Simulation summary

At the r2SCAN+rVV10 level, a slab model of the antipolar orthorhombic Pbca HfO2 (011) surface (free-standing, 7 cation layers) (Miller indices referred to a 10.0 × 5.2 × 5.0 Å cell, clean surface) (remark: not checked against measurements) shows a mean effective coordination number CN_eff for cation plane 1 from the top surface and its counterpart from the bottom surface of 4.7, a mean effective coordination number CN_eff for cation plane 2 from the top surface and its counterpart from the bottom surface of 6.2, a mean effective coordination number CN_eff for cation plane 3 from the top surface and its counterpart from the bottom surface of 6.8 and a mean effective coordination number CN_eff for cation plane 4 from the top surface and its counterpart from the bottom surface of 6.8.
According to r2SCAN+rVV10, a Pca2_1 Hf0.5Zr0.5O2 (100) slab in vacuum (4 cation layers) (P ∥ c, alternating Hf/Zr planes, unpassivated) (remark: not checked against measurements; it may have no barrier to the lower form; only metastable) has an effective co-ordination number of cation layer 1, counting inwards from the face with positive bound polarisation charge of 4.7, an effective co-ordination number of cation layer 2, counting inwards from the face with positive bound polarisation charge of 5.7, an effective co-ordination number of cation layer 3, counting inwards from the face with positive bound polarisation charge of 5.7 and an effective co-ordination number of cation layer 4, counting inwards from the face with positive bound polarisation charge of 4.7.
According to r2SCAN+rVV10, an unsupported 5-cation-layer ZrO2 (100) slab cleaved from the centrosymmetric orthorhombic Pbcn phase (Miller indices referred to a 5.0 × 5.6 × 5.2 Å cell, clean surface) (remark: not checked against measurements; the Pbcn crystal isn't quite a minimum; it may have no barrier to the lower form; only metastable) has a mean effective coordination number CN_eff for cation plane 1 from the top surface and its counterpart from the bottom surface of 4.7, a mean effective coordination number CN_eff for cation plane 2 from the top surface and its counterpart from the bottom surface of 6.2 and a mean effective coordination number CN_eff for cation plane 3 from the top surface and its counterpart from the bottom surface of 5.9.
At the r2SCAN+rVV10 level, a free-standing (10-10) film of 6 cation layers cut from wurtzite (P63mc) ZnO (2×1 cell, with 3 H2O taken up on each face per 34 Å² cell) (remark: not checked against measurements) shows a mean effective coordination number CN_eff for cation plane 1 from the top surface and its counterpart from the bottom surface of 4.0, a mean effective coordination number CN_eff for cation plane 2 from the top surface and its counterpart from the bottom surface of 4.0 and a mean effective coordination number CN_eff for cation plane 3 from the top surface and its counterpart from the bottom surface of 4.0.
At the r2SCAN+rVV10 level, the 6-cation-layer brookite TiO2(100) slab in vacuum (1 O replaced with 1 NH per face per 28 Å² surface unit cell, indices based on a 9.2 × 5.4 × 5.1 Å unit cell) (remark: not checked against measurements) shows a mean effective coordination number CN_eff for cation plane 1 from the top surface and its counterpart from the bottom surface of 4.3, a mean effective coordination number CN_eff for cation plane 2 from the top surface and its counterpart from the bottom surface of 6.0 and a mean effective coordination number CN_eff for cation plane 3 from the top surface and its counterpart from the bottom surface of 5.8.
At the r2SCAN+rVV10 level, a substrate-free film of 6 cation planes cut parallel to (100) from a halite-type AlN crystal (Fm-3m) (without adsorbed species) (remark: not checked against measurements) shows a mean effective coordination number CN_eff for cation plane 1 from the top surface and its counterpart from the bottom surface of 5.0, a mean effective coordination number CN_eff for cation plane 2 from the top surface and its counterpart from the bottom surface of 6.0 and a mean effective coordination number CN_eff for cation plane 3 from the top surface and its counterpart from the bottom surface of 6.0.
According to r2SCAN+rVV10, a free-standing (001) film of 3 cation layers cut from β (C2/m) Ga2O3 (indexed on a 12.2 × 3.0 × 5.8 Å cell, bare) (remark: not checked against measurements; it may have no barrier to the lower form; only metastable) has an effective co-ordination number of cation layer 1, counting inwards from the face whose vacuum level is higher of 3.9, an effective co-ordination number of cation layer 2, counting inwards from the face whose vacuum level is higher of 4.9 and an effective co-ordination number of cation layer 3, counting inwards from the face whose vacuum level is higher of 3.6.
At the r2SCAN+rVV10 level, a free-standing (100) film of 8 cation layers cut from rock salt (Fm-3m) MgO (2×2 cell, with 2 NH3 taken up on each face per 35 Å² cell) (remark: not checked against measurements) shows a mean effective coordination number CN_eff for cation plane 1 from the top surface and its counterpart from the bottom surface of 5.4, a mean effective coordination number CN_eff for cation plane 2 from the top surface and its counterpart from the bottom surface of 6.0, a mean effective coordination number CN_eff for cation plane 3 from the top surface and its counterpart from the bottom surface of 6.0 and a mean effective coordination number CN_eff for cation plane 4 from the top surface and its counterpart from the bottom surface of 6.0.
According to r2SCAN+rVV10, a free-standing (110) film of 16 cation layers cut from zinc blende (F-43m) GaN (Miller indices referred to a 4.5 × 4.5 × 4.5 Å cell, clean surface) (remark: not checked against measurements) has a mean effective coordination number CN_eff for cation plane 1 from the top surface and its counterpart from the bottom surface of 3.0, a mean effective coordination number CN_eff for cation plane 2 from the top surface and its counterpart from the bottom surface of 4.0, a mean effective coordination number CN_eff for cation plane 3 from the top surface and its counterpart from the bottom surface of 4.0, a mean effective coordination number CN_eff for cation plane 4 from the top surface and its counterpart from the bottom surface of 4.0, a mean effective coordination number CN_eff for cation plane 5 from the top surface and its counterpart from the bottom surface of 4.0 and a mean effective coordination number CN_eff for cation plane 6 from the top surface and its counterpart from the bottom surface of 4.0.